Simulation summary

crystal	space group	case	theory	result
kesterite CZTS	-	substitutional Ag on the Sn site (Ag_{Sn}), 1 out of 4	HSE06	computed largest energy gap near the Fermi level 0.957 eV; computed gap between the highest occupied and lowest unoccupied levels 0.000 eV
monoclinic S6Sc5	C2/m, No. 12	-	HSE06	density of states N(E) averaged over approximately EF ± 0.4 eV 0.320 states/eV per atom
tetragonal Ga3La2PdZn4	P-4m2, No. 115	neutral interstitial Zn (Zn_{i}), 30-atom supercell, referenced to the pure elements	r²SCAN+SOC	formation energy E_f 1.13 eV
orthorhombic CuFrO2(100) slab	Cmcm, No. 63	t_film = 11.0 Å	r²SCAN+D4	valence band maximum below the vacuum level 3.61 eV
HfS2Se2V	-	neutral S vacancy defect (Va_{S}) (next to 1 Hf and 2 V) in a sheet, 36-atom supercell	r2SCAN	density of states N(E) averaged over approximately EF ± 0.4 eV 0.271 states/eV per atom; spin polarisation near the Fermi level 88.18 %; net spin magnetic moment per cell 8 μ_B; largest local spin magnetic moment μ_spin 1.544 μ_B
CsKPdH4	I-4m2	neutral H vacancy, 56-atom cell	HSE06	computed largest energy gap near the Fermi level 1.705 eV; computed gap between the highest occupied and lowest unoccupied levels 1.657 eV; net spin magnetic moment per cell 1 μ_B; largest local spin magnetic moment μ_spin 0.215 μ_B
LaAlGe	P-6m2	-	rev-vdW-DF2	density of states N(E) averaged over approximately EF ± 0.4 eV 0.265 states/eV per atom
full-Heusler Ni2SnTi	-	substitutional Ta on the Ti site (Ta_{Ti}), 1 out of 8	PBEsol	substitution energy E_sub 0.91 eV